DFT results

When an O atom (bonded to 2 In and 2 Zn; 3.41 Å from the defect) at an O vacancy holding one H (charge +1; as H on metal; the missing O was bonded to 2 In and 2 Ga; nearest metals Ga at 1.9 Å, In at 2.2 Å, Ga at 2.6 Å, In at 2.8 Å and In at 3.5 Å) in amorphous InGaZnO4 cooled from the melt at 270 K/ps is calculated with r2SCAN (remark: not checked against measurements; a learned potential made the glass; without the cell's charged background, about 0.2 eV higher per unit of positive charge; with the core hole its sign may differ), the initial-state O 1s binding-energy shift (relative to its element's mean in the defect-free film) is 0.58 eV and the initial-state O 1s binding-energy shift (relative to the same atom without the defect) is -0.03 eV. When dissociative electron attachment to gas-phase InF2 yielding InF⁻ + F is calculated with CCSD(T)//ωB97X-D3(BJ) (remark: not checked against measurements), the thermochemical threshold energy at 0 K is 2.30 eV. When MoO2F2 + SiH2Cl2 → MoO(SiH2ClO)ClF2 (addition, gas phase) is calculated with PBE0-D3(BJ)//ωB97X-D3(BJ) (remark: not checked against measurements), the activation enthalpy at 298 K (from separated reactants, singlet path) is 49.4 kJ/mol. When the reaction Ir(C2H4)2Cp(g) + 5/2 CH3CH2OH(g) → Ir(s) + 5/2 CH3CHO(g) + 9/2 C2H4(g) is calculated with optB88-vdW//rev-vdW-DF2 (remark: this method missed its lab check, putting depositions too far uphill), the electronic reaction energy is 1.77 eV, the reaction free energy with each gas at 1 bar (200 °C) is -1.47 eV, the reaction free energy with each gas at 1 bar (300 °C) is -2.06 eV and the reaction free energy with each gas at 1 bar (400 °C) is -2.64 eV. We ran HSE06 on arsenic on the silicon site adjacent to a missing oxygen atom (As_Si–v_O) in alpha-quartz SiO2 (charge 0, spin 1/2, about C1 symmetry, nucleus: Si with 3 O at 1.62 to 1.63 Å, with the most spin) (remark: the isotropic part lacks core polarization) and found that its principal ²⁹Si hyperfine value (smallest in size) is -955 MHz, its principal ²⁹Si hyperfine value (middle in size) is -956 MHz and its principal ²⁹Si hyperfine value (largest in size) is -1102 MHz. We ran LDA on the polar Pca2₁ phase of HfO2 with 6.25 cat.% Be and compensating vacancies on 3.12% of O sites (zero pressure, single Hf30Be2O62 SQS realization, uniform (no nucleation or domain walls) switching through the tetragonal phase) (remark: the same calculation in r2SCAN+rVV10 missed its lab check; the tetragonal structure is distorted; real films switch at far lower fields) and found that its intrinsic coercive field from the path's steepest slope (forward) is 37.3 MV/cm and its intrinsic coercive field from the path's steepest slope (backward) is 13.5 MV/cm. We ran r2SCAN on r2SCAN+rVV10 geometries on a slab model of the tetragonal HfO2 (110) surface (P42/nmc, free-standing, 6 cation layers) (indices for (a, b, c) = (3.6, 3.6, 5.2) Å, 1 HF(ads) per 26 Å² on each side) (remark: not checked against measurements; it may have no barrier to the lower form; the bare film was held to its symmetry; only metastable) and found that its energy change from the bare film (per HF taken up, negative if favorable) is -2.436 eV. When InEt3 adsorbed on hydroxylated wurtzite ZnO(10-10), with 3.0 terminal OH, 3.0 bridging OH and 3.0 H2O per nm² (adsorbed without dissociation, 0.75/nm²) is calculated with ωB97M-V//r2SCAN+rVV10 (remark: not checked against measurements), the adsorption energy (negative if bound) is -1.28 eV. We ran a collision-limit estimate on PBE0-D3(BJ) on the gas-phase reaction [ZnCl(NEtMe)]2 → 2 ZnCl(NEtMe) (remark: not checked against measurements) and found that its log10 of an upper bound on the high-pressure rate constant in s⁻¹ (200 °C) is 1.1, its log10 of an upper bound on the high-pressure rate constant in s⁻¹ (300 °C) is 4.5 and its log10 of an upper bound on the high-pressure rate constant in s⁻¹ (400 °C) is 6.9. When a two-atom system of uncharged Pd and Te in free space (lowest-energy electronic solution found, head-on encounter, energy as ECM) is calculated with scalar-relativistic ωB97M-V (remark: not checked against measurements), the distance of closest approach (at 1000 eV) is 0.719 Å and the distance of closest approach (at 3000 eV) is 0.520 Å. We ran r2SCAN+rVV10 on wurtzite GaN doped with 16.7% Gd on the cation sites ((0001) film, +3% epitaxial strain, one Ga40Gd8N48 SQS supercell) (remark: not checked against measurements) and found that its lattice constant a is 3.389 Å and its lattice constant c is 5.147 Å. We ran PBEsol on Ti diffusion along the Σ9 (114)[1-10] symmetric tilt grain boundary in bcc W (remark: the same calculation in r2SCAN missed its lab check) and found that its migration barrier of the pair of substitutional Ti and a vacancy on W sites (along [1-10]) is 2.40 eV, its migration barrier of the pair of substitutional Ti and a vacancy on W sites (along [22-1]) is 2.47 eV, its migration barrier of the Ti interstitial or interstitialcy (along [1-10]) is 1.36 eV and its migration barrier of the Ti interstitial or interstitialcy (along [22-1]) is 2.26 eV.